Calculated properties

Calculations on trigonal Pt2Co3 in P-3m1 with PBEsol (remark: doubtful) yield a MAE per atom (> 0 for easy axis) of 0.153 meV per atom and a MCA energy density (+ easy axis, − easy plane) of 1.944 MJ/m³. Calculations on L12 FePt3 in Pm-3m (-1.6% biaxial strain in the (001) plane) with PBEsol (remark: not the ground state; doubtful) yield a MAE per atom (> 0 for easy axis) of 0.221 meV per atom, a MCA energy density (+ easy axis, − easy plane) of 2.503 MJ/m³ and a μ_orb of the most magnetic element of 0.079 μB. Experimentally, FePt3 (chemically disordered, Fm-3m) has a magnetic anisotropy constant of 0.006 MJ/m³ (film, uniaxial Ku, disordered by ion irradiation). With LDA, we obtain for rhombohedral Pd3Co in R-3m (external pressure of 5 GPa) (remark: doubtful) a MAE per atom (> 0 for easy axis) of 0.175 meV per atom and a MCA energy density (+ easy axis, − easy plane) of 2.149 MJ/m³. In the lab, Co0.25Pd0.75 (alloy, Fm-3m) shows a magnetic anisotropy constant of 0.07 MJ/m³ (perpendicular film anisotropy Ku = MsHk/2, 50 nm sputtered film on MgO seed, nominal composition, approximate). With LDA, we obtain for tetragonal FeMnSe2 in P-4m2 (remark: doubtful) a MAE per atom (> 0 for easy axis) of 0.066 meV per atom, a MCA energy density (+ easy axis, − easy plane) of 0.621 MJ/m³ and a μ_orb of the most magnetic element of 0.026 μB. Calculations on Fe2CrCSn in P4/mmm with PBEsol (remark: doubtful) yield a MAE per atom (> 0 for easy axis) of -0.027 meV per atom and a MCA energy density (+ easy axis, − easy plane) of -0.386 MJ/m³. Calculations on MnFe2MgN in P4/mmm (-1% biaxial strain in the (001) plane) with LDA (remark: doubtful) yield a MAE per atom (> 0 for easy axis) of -0.073 meV per atom, a MCA energy density (+ easy axis, − easy plane) of -1.170 MJ/m³, a μ_orb of the most magnetic element of 0.039 μB, a total energy per atom referenced to zero strain of 3.208 meV per atom and a ⟨σ_∥⟩ (tension positive) of -5.469 GPa. Calculations on cubic NbCrBa2O6 in Fm-3m with PBEsol (remark: not the ground state) yield a MAE per atom (> 0 for easy axis) of 0.000 meV per atom, a MCA energy density (+ easy axis, − easy plane) of 0.000 MJ/m³, a μ_orb of the most magnetic element of -0.036 μB, a VRH Poisson's ratio of 0.245, a longitudinal wave velocity of the polycrystalline aggregate of 6.867 km s⁻¹ and an aggregate shear-wave velocity V_S of 3.992 km s⁻¹. With PBEsol, we obtain for tetragonal IrCr5 in P4/mmm (under biaxial strain of +1.5% in the (001) plane) (remark: doubtful) a MAE per atom (> 0 for easy axis) of -0.187 meV per atom and a MCA energy density (+ easy axis, − easy plane) of -2.525 MJ/m³. With LDA, we obtain for Sc2FeCo3 in R-3m (+1.6% biaxial strain in the (0001) plane, other dimensions held) (remark: doubtful) a MAE per atom (> 0 for easy axis) of -0.076 meV per atom, a MCA energy density (+ easy axis, − easy plane) of -0.951 MJ/m³, a μ_orb of the most magnetic element of 0.040 μB, a total energy per atom referenced to zero strain of 7.984 meV per atom and a ⟨σ_∥⟩ (tension positive) of 5.924 GPa. Calculations on tetragonal CoCaSb2 in P4/nmm (external pressure of 8 GPa) with PBEsol (remark: doubtful: differences from other cells or methods may come from unequal k-meshes, smearings or other settings) yield a MAE per atom (> 0 for easy axis) of 0.013 meV per atom and a MCA energy density (+ easy axis, − easy plane) of 0.107 MJ/m³. Calculations on tetragonal Co6IrMo in P4/mmm with PBEsol (remark: doubtful) yield a MAE per atom (> 0 for easy axis) of 0.295 meV per atom and a MCA energy density (+ easy axis, − easy plane) of 4.232 MJ/m³. With PBEsol, we obtain for Y2Ir2Co in Immm (remark: doubtful) a MAE per atom (> 0 for easy axis) of 0.449 meV per atom and a MCA energy density (+ easy axis, − easy plane) of 3.845 MJ/m³. With PBEsol, we obtain for orthorhombic FeTe5 in Cmmm (remark: doubtful) a MAE per atom (> 0 for easy axis) of 0.308 meV per atom and a MCA energy density (+ easy axis, − easy plane) of 1.796 MJ/m³. Calculations on tetragonal Au5VAs in P4/mmm (in the VPd5As lattice) with PBEsol (remark: doubtful) yield a MAE per atom (> 0 for easy axis) of 0.274 meV per atom. Calculations on NiPt3 in P4/mmm with WC (remark: not the ground state; doubtful) yield a MAE per atom (> 0 for easy axis) of 0.084 meV per atom and a MCA energy density (+ easy axis, − easy plane) of 0.959 MJ/m³. With N12, we obtain for tetragonal Co4VHf3 in P4/mmm (remark: doubtful) a MAE per atom (> 0 for easy axis) of -0.062 meV per atom.